Simulation summary

| compound | symmetry | method | G_Hill [GPa] | VRH-averaged elastic modulus E [GPa] | C11 [GPa] | C12 [GPa] | C13 [GPa] | C33 [GPa] |
|---|---|---|---|---|---|---|---|---|
| Zr4GaSnC2 | P-6m2 | PET-OMAD-S (machine-learned potential) | 78.76 | 194.7 | 227.2 | 70.98 | 73.16 | 216.6 |